DFT results

Within RPBE//r2SCAN+rVV10, the reaction O-Mg(C5H5)* + H2O2 → O-Mg(OOH)* + CpH (co-reactant's ligand exchange; following O-H* + MgCp2 → O-Mg(C5H5)* + CpH; the grafted Mg is bonded to one O and one OH of the surface) on OH-terminated α-cristobalite SiO₂(101) with 4.9 OH nm⁻² as single silanols (computational cell spanning 1.63 nm^2) (remark: r2SCAN+rVV10 missed its lab check on barriers; a lower path may exist) is found to have an E_act (adsorbed reactants → TS) of 0.24 eV, an E(TS) − E(separated reactants) of 0.03 eV, a reverse energy barrier from the product state before desorption of 0.47 eV and an overall barrier for reaction and desorption, taken as the largest uphill energy difference from any earlier to any later state of 0.25 eV.